Calculated properties

With GGA-PBEsol, we obtain for the (110) surface of Ta5Nb3 (P4/mmm) (4.6 Å film) (remark: doubtful) a density of states within about 0.2 eV of the Fermi level of 1.247 states/eV per atom. Calculations on the PtNiGe2(010) surface (P21/m) (9.0-Å-thick slab) with r²SCAN yield a density of states within about 0.2 eV of the Fermi level of 0.472 states/eV per atom. With r2SCAN+D3(BJ), we obtain for a nanosheet of PtNb2S4Se2 (C2/m) (thickness of 2 layers) a density of states within about 0.2 eV of the Fermi level of 0.166 states/eV per atom. With DFT-LDA, we obtain for the Ti2NbMoC4(11-20) surface (R-3m) (6.1-Å-thick slab) a density of states within about 0.2 eV of the Fermi level of 0.543 states/eV per atom. Calculations on Pd6ZnSi (I4/mmm) with r2SCAN+rVV10 yield a density of states within about 0.2 eV of the Fermi level of 0.427 states/eV per atom. Calculations on the CaMgSc2Zn4(10-10) surface (R-3m) (4.1-Å-thick slab) with GGA-PBEsol yield a density of states within about 0.2 eV of the Fermi level of 1.060 states/eV per atom. With GGA-PBEsol, we obtain for the La2Ni2In(100) surface (P4/mbm) (3.8-Å-thick slab) (remark: doubtful) a density of states within about 0.2 eV of the Fermi level of 0.755 states/eV per atom. With HSE, we obtain for the SrAu3Si2(100) surface (C2/m) (14.6-Å-thick slab) (remark: doubtful) a density of states within about 0.2 eV of the Fermi level of 0.218 states/eV per atom. Calculations on the (110) surface of Sc2HfGa (P4/mmm) (9.0 Å film) with HSE12s yield a density of states within about 0.2 eV of the Fermi level of 0.878 states/eV per atom. Calculations on Sc6RuP2 (P-62m) with DFT-LDA yield a density of states within about 0.2 eV of the Fermi level of 1.175 states/eV per atom. With r²SCAN, we obtain for the Ti5VGa6(001) surface (Immm) (17.5-Å-thick slab) a density of states within about 0.2 eV of the Fermi level of 0.649 states/eV per atom. Calculations on the Ti2NbIn(110) surface (Fm-3m) (11.6-Å-thick slab) with MS-PBEl yield a density of states within about 0.2 eV of the Fermi level of 1.085 states/eV per atom. With HSEsol+SOC, we obtain for a (101) surface slab of LaYAu4 (~10 Å thick) (remark: doubtful) a density of states within about 0.2 eV of the Fermi level of 0.398 states/eV per atom. Calculations on the (110) surface of MgRhCuSn (F-43m) (6.7 Å film) with HSE (remark: doubtful) yield a density of states within about 0.2 eV of the Fermi level of 0.385 states/eV per atom. Calculations on a (110) surface slab of FePd2Zn (approx. thickness 8 Å, Ag instead of the outermost Zn) with vdW-DF-cx yield a density of states within about 0.2 eV of the Fermi level of 0.654 states/eV per atom and a largest spin moment on one atom of 3.183 μB. Calculations on a (100) surface slab of TiNi2Al5 (thickness ≈ 8 Å, indices referred to the ordered cell, Ru substituted for the outermost Al) with HSE yield a density of states within about 0.2 eV of the Fermi level of 0.506 states/eV per atom.